Computed values

compound  symmetry  method  calculated band gap [eV]
Be2HgZnTe4  Cm  DD-RSH-CAM  2.0